Simulation summary

Task: estimate the hybrid DFT (HSE06) result for the tungsten interstitial in wurtzite gallium nitride [P6_3mc] (charge +3, spin 1/2, about Cs symmetry, nucleus: Ga with 4 N at 1.86 to 2.12 Å and 1 Ga at 2.48 Å, 3.29 Å from the atom with the most spin, mean of 2 alike) (remark: the isotropic part lacks core polarization).
Answer: isotropic ⁶⁹Ga hyperfine coupling a 78.1 MHz and axial ⁶⁹Ga hyperfine coupling b (A∥ = a + 2b) 3.51 MHz

Task: estimate the r2SCAN on HSE06 geometries result for carbon incorporated on the oxygen sublattice neighboring nitrogen incorporated on the oxygen sublattice in monoclinic gallium oxide (charge 0, spin 1/2, on the O site with 3 Ga at a mean 1.87 Å and the O site with 3 Ga at a mean 1.87 Å, about Cs symmetry, nucleus: Ga with 3 O at 1.83 to 1.86 Å and 1 C at 2.05 Å, 2.05 Å from the atom with the most spin, mean of 2 alike) (remark: this charge is never the stable one; the isotropic part lacks core polarization; in a test radical the isotropic part was over 25% off the all-electron value).
Answer: isotropic ⁶⁹Ga hyperfine coupling a 394 MHz and axial ⁶⁹Ga hyperfine coupling b (A∥ = a + 2b) 34.2 MHz